* amorphous WO3, reaction W-O + H2S → W-SH + H-O of one molecule with one W-O bond, at one 1.81 Å bond picked as typical, with the attacked W bonded to 4 O, and the leaving O to 2 W at an angle of 124° to the bond, in the product: r²SCAN+rVV10 (remark: a learned potential made the glass; its cells are open ones, with large voids; the attacked bond doesn't fully break) partial charge of the attacked tungsten from Bader analysis 2.78 e, Bader effective charge of the departing O atom -1.26 e, q_Bader(S of the molecule) -0.33 e, Bader charge of the transferred hydrogen 0.68 e